formula  space group  case  functional  remark  result
3C-gallium phosphide  -  gallium-site rhodium, total magnetization (μB): 3 for q = -1, 2 for q = -2  DFT-r2SCAN  -  mass-weighted displacement ΔQ between the charge states (-1/-2) 2.19 amu^½ Å; largest displacement of an atom between the charge states (-1/-2) 0.12 Å
zinc-blende aluminum arsenide  -  arsenic-site oxygen, total magnetization (μB): 1 for q = 0, 0 for q = -1  HISS  -  mass-weighted displacement ΔQ between the charge states (0/-1) 6.82 amu^½ Å; largest displacement of an atom between the charge states (0/-1) 0.75 Å
monoclinic hafnium oxide  P2_1/c, monoclinic  complex of a hydrogen interstitial and hafnium-site titanium, spin-polarized, total moment 0 μB at charge state +1 and 1 μB at charge state 0, not the lowest-energy structure but a metastable one at charge state +1  DFT-HSE06  -  mass-weighted displacement ΔQ between the charge states (+1/0) 1.74 amu^½ Å; largest displacement of an atom between the charge states (+1/0) 0.14 Å
O_i in the interfacial region of HfO2 on Si(001)  -  d = 0.9 Å into Si, interface 2, lower Si (001)/HfO2, q = 0: bonded to 2 Si, q = -2: bonded to 2 Si  DFT-HSE06  one site in one model; one charge is only metastable; its rebonding leaves an atom further out short of a bond; this method missed its lab check; includes rebonding  mass-weighted displacement ΔQ between the charge states (0/-1) 10.9 amu^½ Å
zinc-blende Si0.5Ge0.5  F-43m, cubic  complex of a hydrogen interstitial and a silicon monovacancy, atomically ordered alloy, net magnetization 0 μB/cell (q = +1), 1 μB/cell (q = 0)  DFT-HSE06  -  mass-weighted displacement ΔQ between the charge states (+1/0) 2.64 amu^½ Å; largest displacement of an atom between the charge states (+1/0) 0.19 Å
alpha-quartz silica  -  complex of a potassium interstitial and oxygen-site carbon, spin-polarized, total moment 2 μB at charge state +1 and 1 μB at charge state 0, not the lowest-energy structure but a metastable one at charge state 0  DFT-r2SCAN  -  mass-weighted displacement ΔQ between the charge states (+1/0) 2.64 amu^½ Å; largest displacement of an atom between the charge states (+1/0) 0.18 Å
monoclinic IGZO  P2/m, monoclinic  complex of a hydrogen interstitial and an indium monovacancy, ordered cation arrangement, at the In site with 6 O nearest neighbours, mean distance 2.19 Å, net magnetization 1 μB in charge state -1 and 0 μB in charge state -2  DD-r2SCAN  -  mass-weighted displacement ΔQ between the charge states (-1/-2) 3.06 amu^½ Å; largest displacement of an atom between the charge states (-1/-2) 0.20 Å
beta-gallium oxide  C2/m, monoclinic  complex of a hydrogen interstitial and oxygen-site carbon, on O bonded to 3 Ga at 1.91 Å on average, magnetization 0 μB per cell at charge +1 and 1 μB per cell at charge 0, not the lowest-energy form at charge +1  DFT-r2SCAN  one charge is never the lowest (negative U)  mass-weighted displacement ΔQ between the charge states (+1/0) 6.25 amu^½ Å; largest displacement of an atom between the charge states (+1/0) 0.80 Å
4H-SiC  P63mc  P on Si's site next to a vacancy of Si, on the hexagonal site of Si and the quasi-cubic site of Si, net spin 3 μB at charge 0 and 2 μB at charge -1, in a metastable form at charge 0  DD-r2SCAN  -  mass-weighted displacement ΔQ between the charge states (0/-1) 0.77 amu^½ Å; largest displacement of an atom between the charge states (0/-1) 0.09 Å
wurtzite ZnO  P63mc  Ag on Zn's site next to a vacancy of Zn, net spin 0 μB at charge -1 and 1 μB at charge -2  DFT-HSE06  -  mass-weighted displacement ΔQ between the charge states (-1/-2) 2.36 amu^½ Å; largest displacement of an atom between the charge states (-1/-2) 0.25 Å
diamond cubic Si  Fd-3m  Cd on Si's site, net spin 2 μB at charge 0 and 1 μB at charge -1  DD-r2SCAN  the spin is unsure  mass-weighted displacement ΔQ between the charge states (0/-1) 1.57 amu^½ Å; largest displacement of an atom between the charge states (0/-1) 0.08 Å
cubic gallium arsenide  -  gallium-site antimony, total magnetization (μB): 1 for q = +1, 0 for q = 0  DFT-HSE06  -  mass-weighted displacement ΔQ between the charge states (+1/0) 4.23 amu^½ Å; largest displacement of an atom between the charge states (+1/0) 0.21 Å
sapphire (alumina)  -  nitrogen interstitial, spin-polarized, total moment 1 μB at charge state 0 and 0 μB at charge state -1, not the lowest-energy structure but a metastable one at charge state -1  DFT-r2SCAN  -  mass-weighted displacement ΔQ between the charge states (0/-1) 1.63 amu^½ Å; largest displacement of an atom between the charge states (0/-1) 0.24 Å
S-on-O substitution near the interface between an amorphous HfO2 overlayer and a MoS2 monolayer  -  3-coordinated site (all Hf) in amorphous HfO2, 6.0 Å away from interface 1  HSE06+D3(BJ)  one site in one model; this method missed its lab check; includes rebonding  mass-weighted displacement ΔQ between the charge states (+2/0) 19.3 amu^½ Å
cubic yttrium oxide  Ia-3, cubic  yttrium-site bismuth, 6-fold O-coordinated Y site, mean distance 2.28 Å, total magnetic moment 1 μB for q = -3 and 0 μB for q = -4  DD-r2SCAN  one charge is never the lowest (negative U); it has rearranged away from the named sites; the same atoms are lower as another defect  mass-weighted displacement ΔQ between the charge states (-3/-4) 3.29 amu^½ Å; largest displacement of an atom between the charge states (-3/-4) 0.26 Å
bixbyite indium oxide  Ia-3, cubic  complex of an oxygen monovacancy and oxygen-site nitrogen, spin-polarized, total moment 1 μB at charge state +2 and 0 μB at charge state +1, not the lowest-energy structure but a metastable one at charge state +2  DFT-r2SCAN  one charge is never the lowest (negative U)  mass-weighted displacement ΔQ between the charge states (+2/+1) 2.41 amu^½ Å; largest displacement of an atom between the charge states (+2/+1) 0.15 Å